Simulation summary

Crystal; Symmetry; System; Functional; Remark; Result; lab value
(11-20)-oriented rosiaite-type PbSb2O6 surface; -; 10.8 Å film; DFT-PBE; -; "mean nearest-neighbour distance 2.034 Å; separation of the film's two opposite outermost atomic planes 10.36 Å; shortest interatomic distance 1.896 Å"; -
Ga3PAsSb; P3m1; (11-20) surface, 6.0 Å film; DFT-r2SCAN; doubtful: it includes the strain energy of another functional's geometry; γ_surf 0.66 J/m2; -
(11-20)-oriented WN2 surface; #194; 4.4 Å film; DFT-PBE; -; work function Φ 3.85 eV; -
(110)-oriented NiCuAl2 surface; #123; 4.1 Å film; DFT-PBE; -; work function Φ 4.68 eV; -
(0001)-oriented trigonal Te surface; -; 6.0 Å film; HSE06+D3(BJ); -; theoretical energy gap 0.72 eV; bulk Te (hexagonal, P3121): band gap 0.33 eV
(100)-oriented TiIrO4 surface; #119; 5.8 Å film; DFT-PBE; -; γ_surf 0.82 J/m2; -
TiNbC2; #123; Ti_Nb⁰, 32-atom cell, from the pure elements; vdW-DF2; doubtful: it includes the strain energy of another functional's geometry; E_f -1.07 eV; -
PtNi2; -; thin (110)-oriented layer, about 8 Å thick ({100} on the underlying cubic axes), with Pd for the outermost Pt; DFT-PBEsol; -; "density of electronic states g(E) within roughly 0.2 eV on either side of the Fermi level 1.696 states/eV per atom; near-EF spin polarization -67.64 %; maximum local spin moment 0.758 Bohr magnetons"; -
(11-20)-oriented ZnSiN2 surface; #156; 6.1 Å film; HSEsol; -; theoretical lowest direct bandgap 2.560 eV; -
BeCdSeS; #25; Cu_i⁰, 32-atom cell; DFT-PBEsol; -; max. displacement of host atoms 0.463 Å; -
(100)-oriented TiNiSi2 surface; #31; 3.8 Å film; DFT-PBEsol; -; density of electronic states g(E) within roughly 0.2 eV on either side of the Fermi level 0.629 states/eV per atom; -
thortveitite-type Mg2As2O7; C2/m; -; DFT-PBEsol; -; formation energy -1.93 eV/atom; -